Crystal; Symmetry; System; Method; Remark; Result
orthorhombic ZnCd2CaO4; Imma, No. 74; -; PBEsol; -; "Hill shear modulus 28.93 GPa; Young's modulus (Voigt–Reuss–Hill average) 80.64 GPa; isotropic Poisson ratio (VRH) 0.394; longitudinal wave velocity of the polycrystalline aggregate 4.976 km s⁻¹; transverse wave speed cT in a polycrystalline solid 2.083 km s⁻¹"
orthorhombic AlMoB4; Immm, No. 71; -; PBEsol; -; "longitudinal wave velocity of the polycrystalline aggregate 9.369 km s⁻¹; transverse wave speed cT in a polycrystalline solid 5.526 km s⁻¹; θD^el 894.0 K"
Y2RhGe; Amm2; on the lattice of Y2AuGe; r²SCAN-L; -; "near-Fermi-level density of states (DOS, window half-width ≈ 0.2 eV) 0.809 states/eV per atom; average band velocity magnitude at EF 2.876 10⁵ m/s"
hexagonal VZrN2; P-6, No. 174; -; r2SCAN; -; "ρab (phonon-limited, 300 K) 105.0 μΩ-cm; phonon contribution to the c-axis resistivity at 300 K 123.6 μΩ-cm; electron-phonon coupling strength λ 0.542; electron MFP at 300 K 2.414 nm"
TiWAl; I4mm; -; HSE06; without LO-TO splitting; maximum zone-center phonon frequency (no LO-TO splitting) 344 cm-1
trigonal TiCrSiC3; P3m1, No. 156; -; r2SCAN; -; V/N 12 Å³/atom
rhombohedral In7P2AsSb4; R3m, No. 160; -; r²SCAN0; -; computed Eg (direct) 0.563 eV
double perovskite La2MgGeO6; -; at a pressure of 20 GPa; PBEsol; without LO-TO splitting; maximum zone-center phonon frequency (no LO-TO splitting) 822 cm-1